Calculated properties

## amorphous In-Ga-Zn-O (In:Ga:Zn = 1:4:1), O atom (bonded to 3 Ga; 3.66 Å from the defect) at interstitial H (charge -1; as a hydroxyl; nearest metals Ga at 2.4 Å, Ga at 2.7 Å, In at 2.8 Å, In at 3.0 Å and Ga at 3.1 Å)
LAK on r²SCAN geometries results
remark: such values missed their lab check; a learned potential made the glass; metals trap two of the electrons, and in HSE06 such forms are almost never as stable as charge +1
¹⁷O quadrupole coupling C_Q (eQV_zz/h): 3.93 MHz

## bare C54-TiSi2(001), O atom (in C3CoO3; bonded to C, and to Ti of the surface; O-C 1.18 Å, O-surface Ti 2.43 Å) of reacted Co(CO)3(NO) (split into C3CoO3 (on Si and Ti), N (on Si and Ti) and O (on Si and Ti)), coverage 0.64 per nm²
PBEsol ΔSCF on r²SCAN+rVV10 geometries results
remark: not checked against measurements; the thin slab distorts; the surface is metastable, as it has a lower form; other products may be lower
O 1s binding energy shift relative to O bonded to C in gas-phase Co(CO)3(NO) (work function of the adsorbate-free surface added): -3.45 eV

## hydroxylated α-Al2O3(0001) surface (15.3 bridging OH nm⁻²), reaction O-H* + SbCl3 → O-SbCl2* + HCl (first ligand exchange), periodic surface cell, 1.37 nm²
ωB97M-V//r²SCAN+rVV10 results
remark: not checked against measurements
reactant adsorption energy (negative if bound): -0.95 eV
ΔE_rxn from the separated reactants to the separated products: -0.23 eV
reaction energy at the most stable site found, from separated reactants to separated products: -0.48 eV
energy of the adsorbed products relative to the separated reactants, before desorption: -0.60 eV
energy of desorption of the gaseous product: 0.38 eV

## bare Pt(111), ordered monolayer of the alcohol C10H5F17O (R-OH → RO* + ½ H2, R = 1H,1H,2H,2H-perfluorodecyl), 3.75 molecules per nm², 1 per cell
optB88-vdW on rev-vdW-DF2 geometries results
remark: this kind of calculation missed its lab check; such changes were mostly too negative; noisy by about 0.05 eV
Φ_coated − Φ_uncoated: 0.31 eV

## bare GaN(10-10), band of the antisymmetric Ga-N stretch of N bonded to three Ga and Hf (mixed with the motion of the slab's own bonds; Ga-N stretch of N bonded to three Ga and Hf; the 2nd highest in wavenumber of 3 such; 2 modes per cell) at the reacting site after the step HfCl4 → HfCl3* + Cl*, 1.0 nm² cell
r²SCAN+rVV10 results
remark: the product may have lower forms
d_avg of the bonds involved in the stretching mode: 1.972 angstrom
Cartesian spring constant between the bonded atoms along the internuclear axis: 6.8 eV/Å²
relative contribution of the named vibration to the band: 35 %

## tantalum at the coincidence-lattice interface between the (001) faces of W and TiN, areal solute density 1/0.80 nm⁻², commensurate 8:9 surface cells, θ = 45°, ε(TiN) = -0.2%, -0.2%
RPBE results
remark: the same calculation in r2SCAN missed its lab check; an idealized interface, with no sites tried inside the TiN
effect of solute on work of separation, per solute atom, Rice-Wang (positive = cohesion-enhancing, negative = embrittling), TiN-side fracture surface carrying the solute: 4.61 eV

## CH3CH2OH adsorbed on Rh(111) precovered with 1.9 (Cp) per nm², 1.57 nm² cell
r²SCAN+rVV10//rev-vdW-DF2 results
remark: the same calculation in rev-vdW-DF2 missed its lab check on clean surfaces; the slab's lower magnetic state isn't used
adsorption energy E_ads (negative = bound): -0.79 eV

## monoclinic ZrO2 (space group P21/c), Ca on Zr's site next to F on O's site, charge -1, on the O site with 3 Zr at 2.05 to 2.16 Å, atom: F with 2 Zr at 2.11 to 2.24 Å, 1 Ca at 2.24 Å and 2 O at 2.50 to 2.63 Å, part of the defect
PBEsol ΔSCF on r²SCAN geometries results
remark: such values missed their lab check, which had only other elements
F 1s binding energy minus that of fluorine substituting for oxygen in charge state +1: -0.68 eV

## isolated neutral Fe–W atom pair, lowest electronic state found, head-on collision, vs. center-of-mass energy
scalar-relativistic CCSD(T) results
remark: not checked against measurements; lacks spin-orbit coupling, which matters here; a point of its curve is missing
classical turning point at 1 eV: 1.644 angstrom

## (101)-oriented α-cristobalite SiO2 with surface concentrations of 2.4 × 10¹⁴ OSi(CH3)3/cm² and 2.4 × 10¹⁴ OH/cm², reacted SF4 (split into CH3F3S (with CH3 from the slab, with no bond to the surface) and F (on Si)), surface coverage 0.61 nm⁻²
r²SCAN on r²SCAN+rVV10 geometries results
remark: one of several forms of this termination; other products may be lower
ΔE_vac relative to the adsorbate-free surface: 0.50 eV

## substitutional tin on an nickel site in a-Ni50Ta50, unweighted average over sites
DFT (r2SCAN) results
remark: not checked against measurements; a learned potential made the glass; only 2 sites gave a value
E_sub (vs. bulk Sn and bulk Ni): 1.02 eV

## amorphous In-Ga-Zn-O (In:Ga:Zn = 1:2:1), O atom (of a hydroxyl; neighbours Ga at 1.89 Å (which has 5 O), Zn at 2.00 Å (4 O); H at 0.976 Å; 0.98 Å from the defect) at interstitial H (charge +1; as a hydroxyl; nearest metals Ga at 2.4 Å, Zn at 2.6 Å, Ga at 2.7 Å, Ga at 3.3 Å and In at 3.4 Å), 1 eV broadening, energies calibrated against the measured ZnO peak
r²SCAN with a full core hole results
remark: not checked against measurements; a learned potential made the glass
absorption cross-section at the only O K-edge peak: 1.75 Mb

## clean W(110) surface, C atom (bonded to H, N and 2 C; one of 2 alike) of intact adsorbed SiH3(NiPr2), surface coverage 0.88 nm⁻²
PBEsol ΔSCF on r²SCAN+rVV10 geometries results
remark: its lab check passed, but had no case like this; partly dissociated, with a bond stretched by over 18%; at best metastable, as a reacted form is lower; the hole is probably overscreened in this small cell; a charge-transfer final state, so the main line may lie higher
BE(C 1s) relative to the Fermi edge with single-line experimental calibration: 285.80 eV

## a-Ga-Zn-O (cation ratio Ga:Zn = 2:1), O atom (neighbours Ga at 1.81 Å (which has 4 O), Zn at 1.90 Å (4 O), Zn at 1.90 Å (4 O); 3.13 Å from the defect) at an O vacancy (charge +2; the missing O was bonded to 2 Ga and 2 Zn; nearest metals Ga at 2.1 Å, Zn at 2.2 Å, Ga at 2.4 Å, Ga at 3.5 Å and Zn at 3.5 Å), 1 eV broadening, energies calibrated against the measured ZnO peak
r²SCAN with a full core hole results
remark: such values missed their lab check; a learned potential made the glass; includes a lasting rearrangement of the glass
rising-edge energy at 0.25 Mb in the O K-edge absorption spectrum: 532.19 eV
centre of gravity of the oxygen K-edge X-ray absorption spectrum over 528–548 eV: 538.69 eV
photon energy at the only peak of the oxygen K-edge X-ray absorption spectrum: 537.6 eV

## C-type O3Y2, Hf_Y-O_i, charge +1, on the Y site with 6 O at 2.25 to 2.33 Å, atom: O with 1 O at 1.49 Å, 1 Hf at 2.13 Å and 2 Y at 2.28 to 2.45 Å, part of the defect
HSE06 ΔSCF on r²SCAN geometries results
remark: such values missed their lab check
O 1s binding energy shift with respect to the pristine bulk: 3.42 eV

## SiO2 film on a relaxed Si0.25Ge0.75(001) substrate, O atom (bonded to 2 Si at 1.60 to 1.66 Å with an angle of 134°; 3.4 Å from the defect's centre; 1.5 Å into the amorphous SiO2 from the interface) at a Ge dangling bond (backed by two Ge and one Si) (charge -1; 0.3 Å into the Si0.25Ge0.75 from the interface) in a stack
r²SCAN ΔSCF on HSE06 geometries results
remark: atoms' shifts narrowly missed their lab check; one small model of the interface; the alloy is an ordered stand-in
XPS binding-energy shift of O 1s from the same atom's defect-free value: -0.73 eV